Simulation summary

Within r2SCAN+rVV10, a single Ru adatom at a densely packed step edge of Nb(110) (remark: this method missed its lab check on barriers; the adatom is metastable, as it's lower once it enters or rearranges the surface; the slab's magnetism may be an artefact) is found to have a diffusion barrier for hopping along the lower step edge of 0.427 eV.
a single Al adatom at an Ni-substituted B-type step of Al(111), with every second edge atom replaced by Ni was studied in DFT (PBEsol) (remark: the same calculation in r2SCAN+rVV10 missed its lab check on barriers; a lower route may have been missed; the adatom is metastable, as it's lower once it enters or rearranges the surface; the clean slab's structure differs between functionals; the added element's arrangement is assumed), where its diffusion barrier for hopping along the lower step edge equals 0.766 eV.